{"formula": "anatase TiO2 with 2 Nd for Ti and 1 O vacancy in 12 formula units", "case": "lowest arrangement found, stress-free, space group P1", "xc": "PBEsol", "remark": "not checked against measurements; the anatase cell is partly reconstructed", "lowest Γ-point optical phonon frequency (35-atom cell, no LO-TO splitting) [cm-1]": 58, "highest Γ-point optical phonon frequency (35-atom cell, without LO-TO splitting) [cm-1]": 875}